When NH<sub>3</sub>/SrO-terminated tetragonal SrTiO<sub>3</sub>(001) (clean) (non-dissociative adsorption, θ = 0.83 nm⁻²) is calculated with r2SCAN+rVV10 (remark: the real surface's reconstruction is left out), the shortest N_ads–Sr_surf bond distance is 2.71 Å, the shortest N-H···O hydrogen bond length, from adsorbate H to acceptor O is 1.95 Å and the largest N-H bond length change upon adsorption is 0.018 Å.